{"compound": "PtBa2P2", "space_group": "Cmc21", "method": "DFT (PBE)", "net magnetic moment [μB per atom]": 0.00}
{"compound": "Pd3CaH", "space_group": "Pm-3m", "method": "r2SCAN meta-GGA", "net magnetic moment [μB per atom]": 0.00}